Calculations on the Σ29 (423)[11-2] symmetric tilt grain boundary in bcc W with DFT-r2SCAN yield a min. W-W interatomic distance, d_min of 2.46 Å.